TPSS run on HfTiRu6C in F-43m (remark: doubtful: it includes the strain energy of another functional's geometry) finished: energy of mixing from Hf2Ru6C and Ti2Ru6C in the Fm-3m structure = 9.658 meV/atom